Simulation summary

Lu at the Hf position in baddeleyite-type HfO2 (overall spin moment 1 μB when the defect charge is 0, 0 μB when it is -1) was studied in HISS (remark: the same atoms are lower as another defect; such values missed their lab check), where its vertical emission energy for recombination of a conduction band electron with the defect in charge state 0 equals 4.12 eV.
A vacancy on the Si sublattice in CaSi (Cmcm) was studied in r2SCAN (remark: not checked against measurements; uses lower magnetic states in which it wasn't relaxed), where its saddle-point volume minus initial-state volume for a jump along c equals -4.1 Å3, its harmonic TST attempt frequency (Vineyard) for hops along c equals 11 THz and its modulus of the saddle-point imaginary phonon frequency for c-axis migration equals 4.8 THz.